Calculated properties

RPBE//rev-vdW-DF2 predicts that the reaction (Cp)* + O* → cyclo[CCHCHCHCH]* + OH* on Ir(100) (remark: not checked against measurements) has a ΔE of reaction with adsorbates at infinite separation of 0.55 eV. RPBE//rev-vdW-DF2 predicts that the reaction Al(CH3)2F* → Al(CH3)2* + F* on Al-terminated Ni2Al3(10-11) (remark: this method puts whole depositions too far uphill) has a ΔE of reaction with adsorbates at infinite separation of 0.17 eV. r2SCAN+rVV10 predicts that the reaction PH3(g) → PH2* + H* (dissociative adsorption; PH2 goes to the Ga adatom and H to the N rest atom) at an adatom and the nearest rest atom (bare Ga and bare N) on clean GaN(0001̄) surface with gallium adatoms in a (2×2) arrangement (1.05 nm² cell) (remark: not checked against measurements) has a reaction energy ΔE, separated reactants → product of -3.26 eV. optB88-vdW//rev-vdW-DF2 gives the elementary step *SiI₂CH₃ → *SiICH₃ + *I over Sc/Si-terminated ScSi(010) (lattice parameters ordered c < a < b) (remark: not checked against measurements) a ΔE of reaction with adsorbates at infinite separation of 0.73 eV. RPBE//r2SCAN+rVV10 predicts that the etch step (*N)2(*NH)Si(NH2) + HF(g) → (*N)(*NH)SiF(NH2) + *NH (HF breaking the Si-N back bond (to *N)) on NH₂/NH-terminated a-Si₃N₄ (4.3 NH₂ nm⁻², 4.3 NH nm⁻²) (at the Si that starts bonded to N at 1.71, N at 1.71, N at 1.81 and N at 1.85 Å, whose 1.85 Å bond breaks, 1.16 nm² cell) (remark: not checked against measurements; its edge-sharing tetrahedra may be unusually reactive; one patch of a glass that a learned potential made; one site of one small amorphous model; the surface is metastable, as it has a lower form) has a ΔE (separated reactants → product) of -1.75 eV. r2SCAN+rVV10//rev-vdW-DF2 gives SiF₃N(CH₃)₂* ⟶ SiF₂N(CH₃)₂* + F* on the Si-terminated ZrSi₂(021) surface (c < a < b) (remark: not checked against measurements) a ΔE of reaction with adsorbates at infinite separation of -0.80 eV. r2SCAN+rVV10//rev-vdW-DF2 gives the reaction Al(N(CH3)2)2(iPr-amd)* → Al(N(CH3)2)2* + iPr-amd* on Al/Cu-terminated θ-CuAl2(101) (iPr-amd: N,N'-diisopropylacetamidinate) (remark: this method puts whole depositions too far uphill) a ΔE of reaction with adsorbates at infinite separation of 0.01 eV. RPBE//rev-vdW-DF2 gives the CH₃CH(CH₃)NCC* fragmentation step giving CH₃CH(CH₃)N* + C2* on a CoSi₂(110) slab with an Co/Si mixed termination (remark: not checked against measurements) a ΔE of reaction with adsorbates at infinite separation of -0.50 eV. optB88-vdW//rev-vdW-DF2 predicts that H abstraction from CH₃CH₂OH* forming CH₃CHOH* and H* on Rh(111) functionalized with 1.9 acac per nm² (1.57 nm² cell, acac: acetylacetonate) (remark: not checked against measurements) has a ΔE of reaction with adsorbates at infinite separation of 0.32 eV. rev-vdW-DF2 gives the reaction cyclo[C(CH3)(SiCl3)CHCHCHCH]* → (MeCp)* + SiCl3* on Si-terminated HfSi(210) (axes b < c < a) (remark: not checked against measurements) a ΔE of reaction with adsorbates at infinite separation of -2.25 eV. r2SCAN+rVV10//rev-vdW-DF2 gives the reaction CH3OH* → CH3O* + H* on Mo(321) precovered with 3.6 N(CH3)2 per nm² (1.11 nm² cell) (remark: not checked against measurements) a ΔE of reaction with adsorbates at infinite separation of -2.06 eV. optB88-vdW//rev-vdW-DF2 gives the reaction NH₃* + F* → NH₂* + HF* on Si/Ti-terminated C54-TiSi₂(131) (axes a < b < c) (remark: not checked against measurements) a ΔE of reaction with adsorbates at infinite separation of 1.60 eV. rev-vdW-DF2 gives Al–(Me-amd) bond cleavage in Al(Me-amd)I2* on Al-terminated NiAl(100), giving AlI₂* + Me-amd* (Me-amd: N,N'-dimethylacetamidinate) (remark: this method puts whole depositions too far uphill; a bond is so stretched that an adsorbate may be little more than its pieces; an adsorbate has partly split) a ΔE of reaction with adsorbates at infinite separation of 0.14 eV. rev-vdW-DF2 predicts that the reaction Co(tmeda)(C2H4)* → Co(C2H4)* + tmeda* on Co(0001) (tmeda: tetramethylethylenediamine) (remark: this method puts whole depositions too far uphill) has a ΔE of reaction with adsorbates at infinite separation of 0.21 eV. RPBE//rev-vdW-DF2 predicts that the cyclo[CH₂CH₂CH₂CH₂CH₂]* → cyclo[CH₂CH₂CH₂CH₂CH]* + H* step on tetragonal MoSi₂(110) (Mo/Si termination) (remark: not checked against measurements) has a ΔE of reaction with adsorbates at infinite separation of 0.69 eV. rev-vdW-DF2//r2SCAN+rVV10 predicts that the etch step (*Si)Ge(OH)3 + H2O(g) → *SiH + Ge(OH)4(g) (H2O breaking the last Ge-Si back bond; once the site has reacted with 2 H2O) on H-terminated Si₀.₅Ge₀.₅(100)-(2×1) with one H per dimer atom (at the Ge that starts bonded to O at 1.78, O at 1.79, O at 1.80 and Si at 2.39 Å, whose 2.39 Å bond breaks, 1.22 nm² cell) (remark: not checked against measurements; may include the relief of strain in an etched pit; one random arrangement of the alloy) has a relative energy of the separated products (separated reactants = 0) of 0.12 eV, an energy of the adsorbed products relative to the separated reactants of -0.35 eV and an energy required to desorb the volatile reaction product of 0.46 eV.